{"compound": "B7WY3", "space_group": "No. 63", "method": "r2SCAN+SOC", "remark": "The undoped crystal's own electrons and holes change the coefficient by 10 μV/K or more up to 10²¹ per cm³ at 300 K, up to 10²¹ at 600 K and up to 10²¹ at 900 K, and the second set's often at heavier doping and lower temperature too. Those values, of which some even have their sign reversed, hang on the overlap, and on giving electrons and holes the same relaxation time. r2SCAN can close a real gap. HSE06 gives these bands no gap", "intrinsic Seebeck coefficient at 300 K with DOS scattering [μV K⁻¹]": 6, "intrinsic Seebeck coefficient at 600 K with DOS scattering [μV K⁻¹]": 3, "intrinsic Seebeck coefficient at 900 K with DOS scattering [μV K⁻¹]": -3}
{"compound": "Zr2NiRuSb2", "space_group": "I-42d", "method": "r2SCAN+SOC", "remark": "The undoped crystal's own electrons and holes change the coefficient by 10 μV/K or more up to 10¹⁸ per cm³ at 600 K and up to 10¹⁹ at 900 K, and the second set's often at heavier doping and lower temperature too. Those values, of which some even have their sign reversed, hang on the gap, and on giving electrons and holes the same relaxation time. HSE06 gives these bands a gap of 0.83 eV", "intrinsic Seebeck coefficient at 600 K with DOS scattering [μV K⁻¹]": -3}
{"compound": "Au2F6Pt", "space_group": "No. 14", "method": "r2SCAN+SOC", "remark": "The undoped crystal's own electrons and holes change the coefficient by 10 μV/K or more up to 10¹⁹ per cm³ at 600 K and up to 10²⁰ at 900 K, and the second set's often at heavier doping and lower temperature too. Those values hang on the gap, and on giving electrons and holes the same relaxation time. r2SCAN usually makes a gap too narrow. HSE06 gives these bands a gap of 1.52 eV", "intrinsic Seebeck coefficient at 300 K with DOS scattering [μV K⁻¹]": -27}
{"compound": "AlB2Rh5Sc2", "space_group": "No. 127", "method": "r2SCAN+SOC", "remark": "The undoped crystal's own electrons and holes change the coefficient by 10 μV/K or more up to 10²¹ per cm³ at 300 K, up to 10²¹ at 600 K and up to 10²¹ at 900 K, and the second set's often at heavier doping and lower temperature too. Those values hang on the overlap, and on giving electrons and holes the same relaxation time. r2SCAN can close a real gap", "intrinsic Seebeck coefficient at 300 K with DOS scattering [μV K⁻¹]": 0, "intrinsic Seebeck coefficient at 600 K with DOS scattering [μV K⁻¹]": -14, "intrinsic Seebeck coefficient at 900 K with DOS scattering [μV K⁻¹]": -18}